{"compound": "a-InGaZnO4 model prepared by cooling at 270 K/ps", "system": "Zn atom (bonded to 4 O; 3.93 Å from the defect) (the lower in coupling of 2 such) at an O vacancy holding one H (charge +1; as H on metal; the missing O was bonded to 1 In, 1 Ga and 2 Zn; nearest metals Zn at 1.6 Å, In at 2.2 Å, Zn at 2.6 Å, Ga at 3.1 Å and In at 3.4 Å)", "method": "r²SCAN", "remark": "such values missed their lab check; a learned potential made the glass; includes a lasting rearrangement of the glass", "quadrupole coupling C_Q of ⁶⁷Zn [MHz]": 15.7, "field-gradient asymmetry η": 0.59}